| Compound | System | Theory | Remark | Smallest bond length d(O–Hf) [Å] | Length of the longest oxygen–hafnium bond [Å] | Bond length between surface O and adsorbate Al [Å] |
|---|---|---|---|---|---|---|
| hydroxylated monoclinic HfO2 (001) facet with 7.6 μ-OH groups per nm² | surface O atom (bonded to 2 Hf, and to Al of the adsorbate; 0.6 Å below the adsorbate-free surface's top heavy atom) beside the adsorbed product of the step O-H* + AlMe2Cl → O-AlMeCl* + CH4, coverage 0.95 per nm² | r²SCAN+rVV10 | the product may have lower forms | 2.08 | 2.19 | 1.82 |